Task: estimate the harmonic transition-state theory on RPBE//rev-vdW-DF2 result for the reaction MoCl5* → MoCl4* + Cl* on Mo(321) precovered with 10.8 NH per nm² (1.11 nm² cell) (remark: the layer rearranges into a higher form than its reference, and a lower one may exist; the saddle has no imaginary mode on a rigid slab; may be too fast, as any rise to the separated fragments isn't counted).
Answer: log10 of the forward rate constant in s⁻¹ (200 °C) 9.0, log10 of the forward rate constant in s⁻¹ (300 °C) 9.6 and log10 of the forward rate constant in s⁻¹ (400 °C) 10.0